Formula  Case  Method  Remark  Result
Mo substituting for Al at the coincidence interface of RuAl(110) with Ta-terminated WC-type TaN(0001)  one solute atom per 1.51 nm², matched at 6:10 surface cells, rotated by 24.7°, TaN strained by 1.6% and -0.5%  PBEsol  not checked against measurements; an idealized interface, with no sites tried inside the TaN  lowest segregation energy, referenced to a substitutional site in bulk RuAl (negative values favour segregation) 0.06 eV
Co substituting for Al at the Σ7 (321)[-111] symmetric tilt grain boundary in CsCl-type RuAl  substituting for Al 1.5 Å from the boundary plane, one solute atom per 1.00 nm²  r2SCAN  not checked against measurements  bulk-to-segregation-site energy difference for the solute, substitutional in bulk RuAl as reference (negative = exothermic segregation) -0.14 eV
Si substituting for Ru at the coincidence interface of RuAl(110) with Si-terminated 3C-SiC(111)  1.64 nm² of interface per solute atom, surface cell ratio 13:20, relative rotation 16.1°, residual SiC strain 0.8% / -1.3%  PBEsol  not checked against measurements; an idealized interface, with no sites tried inside the SiC  lowest segregation energy, referenced to a substitutional site in bulk RuAl (negative values favour segregation) -0.67 eV